When Zn5O4F2 (space group Pmn21) is calculated with r2SCAN meta-GGA, the G-modulus is 41 GPa and the Young's modulus is 111 GPa.
We ran HSEsol on AgIn27As27I (space group R3) and found that its computed bandgap is 0.3 eV.
We ran r2SCAN meta-GGA on trigonal CrHg3O5 (space group P3) and found that its density ρ is 7.86 g/cm³ and its cohesive energy (E_coh) is 3.10 eV atom⁻¹.
We ran HSE06 hybrid DFT on tetragonal V3Mg4CuO12 (space group I-42d) and found that its computed bandgap is 2.6 eV.